First-principles data

compound  symmetry  case  method  calculated minimum direct band gap [eV]
ZnCd2PbSe4(010) surface  Cm  6.4 Å slab  PBEsol  1.550